Compound	Theory	Energy change from the start [eV]
Si: the Si(001) surface with 2 Ge, 1 Si and 2 H added, structure c4ee3c	PBEsol	-0.44